Tl2In3Ga3Te14 [I-4] (temperature: 600, bands: hse06, doping: 19) was studied in Boltzmann transport at a constant relaxation time (r²SCAN's bands fitted to HSE06's, with spin-orbit coupling), where its Seebeck coefficient with 10¹⁹ electrons per cm³ at 600 K from the bands alone equals -303 μV/K, its conductivity mass with 10¹⁹ electrons per cm³ at 600 K equals 0.38 mₑ, its complexity factor with 10¹⁹ electrons per cm³ at 600 K equals 1.6, its peak power factor with electrons at 600 K for 10 fs equals 10.2 μW/(cm K²), its peak power factor with electrons at 600 K for 10 fs along the best axis equals 13.7 μW/(cm K²) and its ratio of the best axis's peak power factor with electrons at 600 K to the worst axis's at that doping equals 4.2.
trigonal Cu2AuVSe4 (copper gold vanadium selenide) [P31, No. 144] (temperature: 600, bands: hse06, doping: 19) was studied in Boltzmann transport at a constant relaxation time (r²SCAN's bands fitted to HSE06's, with spin-orbit coupling), where its Seebeck coefficient with 10¹⁹ electrons per cm³ at 600 K from the bands alone equals -570 μV/K, its conductivity mass with 10¹⁹ electrons per cm³ at 600 K equals 10.23 mₑ, its complexity factor with 10¹⁹ electrons per cm³ at 600 K equals 0.3, its peak power factor with electrons at 600 K for 10 fs equals 7.3 μW/(cm K²), its peak power factor with electrons at 600 K for 10 fs along the best axis equals 8.0 μW/(cm K²) and its ratio of the best axis's peak power factor with electrons at 600 K to the worst axis's at that doping equals 1.2.
triclinic Na-Zn-Pb-Sn compound Na2ZnPbSn4 [P1, No. 1] (temperature: 600, bands: hse06, doping: 19) was studied in Boltzmann transport at a constant relaxation time (r²SCAN's bands fitted to HSE06's, with spin-orbit coupling), where its Seebeck coefficient with 10¹⁹ electrons per cm³ at 600 K from the bands alone equals -367 μV/K, its conductivity mass with 10¹⁹ electrons per cm³ at 600 K equals 0.37 mₑ, its complexity factor with 10¹⁹ electrons per cm³ at 600 K equals 4.0, its peak power factor with electrons at 600 K for 10 fs equals 38.4 μW/(cm K²), its peak power factor with electrons at 600 K for 10 fs along the best axis equals 49.4 μW/(cm K²) and its ratio of the best axis's peak power factor with electrons at 600 K to the worst axis's at that doping equals 1.6.
Within Boltzmann transport at a constant relaxation time (r²SCAN's bands fitted to HSE06's, with spin-orbit coupling), Ag3Cu3Ta2Te8 [R3m] (temperature: 600, bands: hse06, doping: 19) is found to have a Seebeck coefficient with 10¹⁹ electrons per cm³ at 600 K from the bands alone of -480 μV/K, a conductivity mass with 10¹⁹ electrons per cm³ at 600 K of 1.55 mₑ, a complexity factor with 10¹⁹ electrons per cm³ at 600 K of 1.6, a peak power factor with electrons at 600 K for 10 fs of 17.9 μW/(cm K²), a peak power factor with electrons at 600 K for 10 fs along the best axis of 19.3 μW/(cm K²) and a ratio of the best axis's peak power factor with electrons at 600 K to the worst axis's at that doping of 1.1.